DFT results

Calculations on Al solute at the Σ3 (111)[1-10] STGB in fcc Rh (one solute atom per 0.75 nm²) with RPBE (remark: the same calculation in r2SCAN missed its lab check) yield a solute segregation energy to the lowest-energy site from a substitutional site in bulk Rh (negative if bound) of -0.07 eV.